Simulation summary

| Compound | Symmetry | Case | Functional | Valence band maximum below the vacuum level [eV] |
|---|---|---|---|---|
| BiCuSeO | P4/nmm, no. 129 | (100) facet, 3.9 Å thick film | PBE+D4 | 3.65 |